First-principles data

bare CoSi2(111), ending in a Si-Co-Si trilayer, surface Si atom (bonded to 3 Co and 3 Si, and to F of the adsorbate; 0.1 Å below the adsorbate-free surface's top heavy atom) beside reacted CF3 (split into CF2 (on Co and Si) and F (on Si)), coverage 0.91 per nm² by RPBE ΔSCF on r2SCAN+rVV10 geometries (remark: its lab check passed, but had no case like this; other products may be lower) -> core-level Si 2p3/2 binding energy (from the Fermi level, calibrated to one measured line) 99.82 eV, core-level Si 2p3/2 binding-energy shift (relative to the substrate's own line) 0.32 eV
bare NiSi(010), in the setting Pnma, whose b is the shortest axis, surface Si atom (bonded to 4 Ni and Si, and to N of the adsorbate; level with the adsorbate-free surface's top heavy atom) beside intact adsorbed N2H4, coverage 0.89 per nm² by RPBE ΔSCF on r2SCAN+rVV10 geometries (remark: its lab check passed, but had no case like this; the thin slab distorts; the surface is metastable, as it has a lower form; at best metastable, as a reacted form is lower) -> core-level Si 2p3/2 binding energy (from the Fermi level, calibrated to one measured line) 99.87 eV, core-level Si 2p3/2 binding-energy shift (relative to the substrate's own line) 0.19 eV
Si(100)-(2×1) with two H atoms per dimer, one at each end, surface Si atom (bonded to H and 2 Si, and to O of the adsorbate; 0.1 Å above the adsorbate-free surface's top heavy atom) beside reacted EtCOOH (inserted into a surface Si-Si bond), at a coverage of 0.85/nm² by r2SCAN ΔSCF on r2SCAN+rVV10 geometries (remark: other products may be lower) -> core-level Si 2p3/2 binding energy (from the vacuum level of the adsorbate-free surface, calibrated to one measured line) 105.00 eV, core-level Si 2p3/2 binding-energy shift (relative to the substrate's own line) 1.15 eV, initial-state part of the Si 2p3/2 shift (relative to the substrate's own line) 0.52 eV, final-state (screening) part of the Si 2p3/2 shift (relative to the substrate's own line) 0.63 eV
amorphous SiO2 with 4.1 OH groups/nm², Si atom (in Cl2Si; bonded to 2 Cl, and to O and Si of the surface) of reacted SiCl2 (inserted into a surface Si-O bond), at a coverage of 0.69/nm² by r2SCAN ΔSCF on r2SCAN+rVV10 geometries (remark: its lab check passed, but had no case like this; one small patch, and a learned potential made the glass; the surface is metastable, as it has a lower form; other products may be lower) -> core-level Si 2p3/2 binding energy (from the vacuum level of the adsorbate-free surface, calibrated to one measured line) 108.46 eV, core-level Si 2p3/2 binding-energy shift (relative to the substrate's own line) -0.40 eV, initial-state part of the Si 2p3/2 shift (relative to the substrate's own line) 0.27 eV, final-state (screening) part of the Si 2p3/2 shift (relative to the substrate's own line) -0.67 eV
bare (0001)-oriented β-Si3N4 surface, surface Si atom (bonded to 3 N, and to O of the adsorbate; 0.6 Å below the adsorbate-free surface's top heavy atom) beside adsorbed atomic O, at a coverage of 0.67/nm² by HSE06 ΔSCF on r2SCAN+rVV10 geometries (remark: its lab check passed, but had no case like this; the surface is metastable, as it has a lower form; a bond of the surface opens) -> core-level Si 2p3/2 binding energy (from the vacuum level of the adsorbate-free surface, calibrated to one measured line) 108.32 eV, core-level Si 2p3/2 binding-energy shift (relative to the substrate's own line) 1.50 eV
Si0.5Ge0.5(100) with OH and H coadsorbed at the Si and Ge sites, respectively, of every dimer, on alternate sides of the row, surface Si atom (bonded to 2 Ge, and to 2 O of the adsorbate; 4.3 Å below the adsorbate-free surface's top heavy atom) beside reacted O3 (split into 3 × O (on Si)), at a coverage of 0.82/nm² by r2SCAN ΔSCF on r2SCAN+rVV10 geometries (remark: one random arrangement of the alloy; other products may be lower) -> core-level Si 2p3/2 binding energy (from the vacuum level of the adsorbate-free surface, calibrated to one measured line) 105.01 eV, core-level Si 2p3/2 binding-energy shift (relative to the substrate's own line) 1.37 eV, initial-state part of the Si 2p3/2 shift (relative to the substrate's own line) 0.67 eV, final-state (screening) part of the Si 2p3/2 shift (relative to the substrate's own line) 0.70 eV